DFT results

| crystal | symmetry | method | result |
|---|---|---|---|
| ZrIrZn11 | C2/m | r2SCAN meta-GGA | wavelength at the reflectance minimum 470 nm; R_min at the reflectivity dip 50 % |
| Ce3NiGe2 | Pnma | r2SCAN meta-GGA | per-atom electron population of the occupied Ce(5d) states 2.2; centre of gravity of the occupied Ce 5d states with respect to the Fermi energy -1.98 eV; per-atom electron population of the occupied Ce(4f) states 1.1; centre of gravity of the occupied Ce 4f states with respect to the Fermi energy -0.44 eV; per-atom electron population of the occupied Ni(3d) states 8.8; centre of gravity of the occupied Ni 3d states with respect to the Fermi energy -2.07 eV |